Simulation summary

crystal	symmetry	functional	density [g/cm^3]	energy relative to competing phases [meV per atom]	cohesive energy [eV per atom]
PbBe3Al2O7	P63mc	r2SCAN	5.66	47	5.98
Be7H12F2	P3_2, No. 145	r2SCAN	1.08	38	3.22